Compound; Space group; experiment; Theory; E_form [eV per atom]
PbFe2O4; P1; -; hybrid DFT (HSE06); -1.53
Hf1 N2 Ti1; R-3m; -; DFT (r2SCAN); -1.89
Au1 Co1 Cu1 Se3; R3m; -; r²SCAN+rVV10; -0.20
Fe1 O6 Ru1 Sr2; C2/m; -; r²SCAN+U; -2.29
Ba3RuO5; P21/m; -; DFT (r2SCAN); -2.36
SrCoMoN3; P-1; -; r²SCAN+rVV10; -0.61
O8 V5; Cc; -; r²SCAN+U; -2.49
CuAlS2; Pna21; -; hybrid DFT (HSE06); -0.98
Li2Si; I4/mmm; -; DFT (r2SCAN); -0.14
FeNi2Au; Cmcm; -; DFT (r2SCAN); -0.07
pyrochlore Bi2Ti2O7; -; -; hybrid DFT (HSE06); -2.22
Rh2Si3Bi; Pm; -; DFT (r2SCAN); -0.49
Au2 C1 Mo1 O6; P-1; -; r²SCAN+rVV10; -1.18
AlTiN; R3m; -; DFT (r2SCAN); -1.26
orthorhombic CsFeO2; -; -; r²SCAN+U; -1.78
Co2 Ni1 Y1 Zn2; Cmmm; -; DFT (r2SCAN); -0.18
Mn5 O8 Zn3; Pmc2_1; -; r²SCAN+U; -1.86
La5 O1 Pb1 Si2; P4/ncc; -; DFT (r2SCAN); -1.34
Ni1 Si9; Cmcm; -; DFT (r2SCAN); -0.02
ScTiPt2; P21/m; -; DFT (r2SCAN); -1.14
Cd1 K4 P2 Rb2 Te1; R-3m; -; DFT (r2SCAN); -0.69
Ca1 Co3 Fe8 O16; R3m; -; r²SCAN+U; -1.71
NaYAu2As2; Pnnm; -; r²SCAN+rVV10; -0.76
Ca1 H6 Ru1 Sr1; F-43m; -; r²SCANh; -0.74
BaZrNbSe5; C2/m; -; DFT (r2SCAN); -1.47
Ru3 Te5; C2/c; -; r²SCAN+rVV10; -0.26
SiO(NO3)2; P21; -; r²SCAN+rVV10; -1.00
Co1 Fe2; P4/mmm; -; DFT (r2SCAN); -0.17
B1 C1 N1; Imm2; -; DFT (r2SCAN); -0.76
Mn9 Nb2 Ti5 Zn2; P1; -; DFT (r2SCAN); -0.06
CuO; Pbam; CuO (monoclinic, C2/c): formation enthalpy = -155.2 kJ/mol (298 K); r²SCAN+U; -0.78
Cu1 O2 Yb1; P4/mmm; -; DFT (r2SCAN); -2.14